Calculated properties

Task: estimate the PBEsol result for Ir at the Σ19 (116)[1-10] STGB in bcc Mo (A = 0.61 nm² per solute) (remark: the same calculation in r2SCAN missed its lab check).
Answer: minimum segregation energy over all sites, relative to a substitutional site in bulk Mo (negative if bound) -1.54 eV